a (001)-oriented tetragonal Mo4RuSi3 surface (space group I4/mcm) was studied in r2SCAN meta-GGA, where its E_surf equals 2.28 J/m2.

Within r2SCAN meta-GGA, a (331)-oriented L21 Ni2NbAl surface (non-spin-polarized) is found to have an E_surf of 2.23 J/m2.